Computed values

tetragonal Al1 Ga1 Li2 Te4 (space group I-4, no. 82); HSE06 hybrid DFT; magnetic moment 0.00 μB per atom
orthorhombic Ba1 Mn2 O4 (space group Pbcn, no. 60); r2SCAN+U; magnetic moment 0.00 μB per atom
rock-salt LaTe (space group Fm-3m); r2SCAN meta-GGA; magnetic moment 0.00 μB per atom
rhombohedral Br1 Hf1 (space group R-3m, no. 166); r2SCAN+D4; magnetic moment 0.00 μB per atom
Bi3Te2S2 (space group C2/m); r2SCAN meta-GGA; magnetic moment 0.00 μB per atom
orthorhombic Au1 La2 Ru1 (space group Amm2, no. 38); r2SCAN meta-GGA; magnetic moment 0.00 μB per atom
rhombohedral Bi1 Hg1 Na3 (space group R3m, no. 160); r2SCAN+rVV10; magnetic moment 0.00 μB per atom
Fe5Al2B (space group I4/mcm); r2SCAN meta-GGA; magnetic moment 1.45 μB per atom
orthorhombic P1 Rh1 Zr1 (space group Pnma, no. 62); r2SCAN meta-GGA; magnetic moment 0.00 μB per atom
hexagonal Ca1 In2 Sb2 (space group P6_3/mmc, no. 194); r2SCAN+rVV10; magnetic moment 0.00 μB per atom
cubic Al4 As3 Sb1 (space group P-43m, no. 215); r2SCAN+rVV10; magnetic moment 0.00 μB per atom
cubic Mg1 O8 Ti4 (space group F-43m, no. 216); DFT (PBEsol); magnetic moment 0.00 μB per atom
monoclinic titanium(IV) carbonate (space group P2_1/c, no. 14); r2SCAN meta-GGA; magnetic moment 0.00 μB per atom
tetragonal Au4 Mn1 (space group I4/m, no. 87); r2SCAN meta-GGA; magnetic moment 0.87 μB per atom [measured: saturation moment per atom 0.83 μB (Ni4Mo type, extrapolated to 0 K)]
orthorhombic Al2 Bi2 Ga2 O9 (space group Pbam, no. 55); HSE06 hybrid DFT; magnetic moment 0.00 μB per atom
eta-AuSn4 (space group Ccce, no. 68); r2SCAN meta-GGA; magnetic moment 0.00 μB per atom
orthorhombic Al3 Fe4 Ga1 (space group Pmmm, no. 47); r2SCAN meta-GGA; magnetic moment 0.00 μB per atom
Fe3Ni13 (space group P-6m2); r2SCAN meta-GGA; magnetic moment 1.15 μB per atom
Ba3CaSi2 (space group P21/m); optB86b-vdW; magnetic moment 0.00 μB per atom
tetragonal O1 Sc3 Zr1 (space group P4/mmm, no. 123); r2SCAN+rVV10; magnetic moment 0.00 μB per atom
orthorhombic B2 C6 Ca1 (space group Fmm2, no. 42); HSE06 hybrid DFT; magnetic moment 0.00 μB per atom
cubic Mo1 Ti1 (space group Pm-3m, no. 221); r2SCAN+rVV10; magnetic moment 0.00 μB per atom
cubic strontium molybdenum trioxide (space group Pm-3m, no. 221); r2SCAN meta-GGA; magnetic moment 0.00 μB per atom
orthorhombic Ag3 Pt1 (space group Pmmm, no. 47); r2SCAN meta-GGA; magnetic moment 0.00 μB per atom
hexagonal Sb1 Sr1 (space group P-62m, no. 189); r2SCAN meta-GGA; magnetic moment 0.00 μB per atom
zinc-blende CoO (space group F-43m); HSE06 hybrid DFT; magnetic moment 0.00 μB per atom
tetragonal Ag2 Ge1 Mg1 Te4 (space group I-4, no. 82); r2SCAN meta-GGA; magnetic moment 0.00 μB per atom
tetragonal Pt8 Zr1 (space group I4/mmm, no. 139); r2SCAN meta-GGA; magnetic moment 0.00 μB per atom
orthorhombic Cu2 S2 Se1 Si1 (space group Imm2, no. 44); r2SCAN+rVV10; magnetic moment 0.00 μB per atom
alpha-nickel(II) molybdate (space group C2/m, no. 12); r2SCAN+U (remark: the magnetic order is undecided); magnetic moment 0.33 μB per atom
Ti3C2As (space group P63/mmc); r2SCAN meta-GGA; magnetic moment 0.00 μB per atom
monoclinic In2 Rh1 Si2 (space group C2/m, no. 12); r2SCAN meta-GGA; magnetic moment 0.00 μB per atom